First-principles data

r2SCAN ΔSCF on r2SCAN+rVV10 geometries gives a surface Hf atom (bonded to 6 O, and to O of the adsorbate; 0.9 Å below the adsorbate-free surface's top heavy atom; one of 3 alike) beside reacted dicobalt hexacarbonyl tert-butylacetylene (rearranged) on HfO₂(1̄11) (monoclinic, clean surface) (adsorbate coverage of 0.76 per nm²) (remark: its lab check passed, but had no case like this; other products may be lower; less sure for a transition metal in a compound) an initial-state part of the Hf 4f7/2 shift (relative to the substrate's own line) of 0.10 eV.